Ca4RhPd3 in P4/mmm, neutral missing Pd atom (VPd) (site 1 of 3), 32-site supercell, all Δμ = 0 relative to the elemental phases by SevenNet-0 (machine-learned potential) => E_form 1.02 eV
Ba2CoB2O6 in C2/m, (010) surface, 7.9-Å-thick slab by DFT-PBEsol (remark: not the ground state) => ionisation energy 3.82 eV
CrGaSe3 in Cmc21, sheet, 1 layer by r2SCAN+rVV10 => ΔHf -0.73 eV atom⁻¹
Pd3Ni7 in P-6m2 by AM05 => electronic density of states near the Fermi level (within about 0.4 eV) 1.665 states/eV per atom, electron spin polarization in an energy window around EF -59.11 %, highest spin moment of any atom 0.749 μ_B
Ti4TaN4 in I4/m, Hf substituting for Ti, 1 in 16 by DFT (r2SCAN) => cell length a 6.705 Å, c-axis lattice parameter 4.305 Å, average distance from the dopant site to its 5 nearest neighbors 2.176 Å, atomic volume change ΔΩ/Ω0 1.203 %
NbW2Ge2Si4 in I4mm by hybrid DFT (HSE06) => electronic density of states near the Fermi level (within about 0.2 eV) 0.177 states/eV per atom
NiV2F12 in P-1 by PBEsol+DMFT => highest long-lived on-site d-electron moment in the paramagnetic (PM) phase 1.892 μ_B, maximum instantaneous local moment of a d shell 1.922 μ_B
MnPt2Se6, neutral Se antisite on the Pt site (SePt) in a sheet, 27-atom simulation cell by sX-LDA (remark: doubtful) => EA 5.45 eV
HfTa2Pt2S10 in P-1 by DFT (r2SCAN) => electronic density of states near the Fermi level (within about 0.4 eV) 0.286 states/eV per atom
Li2MgZnN2 in R3m, neutral Li-on-Mg antisite, 24-atom cell, from the pure elements by DFT (r2SCAN) => E_form 1.70 eV
Ba2HfO4 in I4/mmm, (001) surface, 20.0-Å-thick slab by PBE0@PBE => calculated minimum vertical band gap 4.931 eV
MgSnF6 (magnesium hexafluorostannate) in R-3, Bi incorporated on the Sn sublattice (BiSn), sublattice concentration 1/4 by LAK => net spin magnetisation per cell 1 μ_B